Compound	Symmetry	Case	Method	Volume [Å³/atom]
ordered Cd0.875Zn0.125Te	P3m1	-	Stillinger-Weber (force field)	33.2
ordered Sn0.5Ge0.3Si0.2	Cm	-	revTPSS	27.5
ordered Ge0.75Si0.25	P3m1	-	PBEsol	22.1
tetragonal perovskite strontium hafnate	-	+2.25% uniaxial strain along [100]	PBE	14.1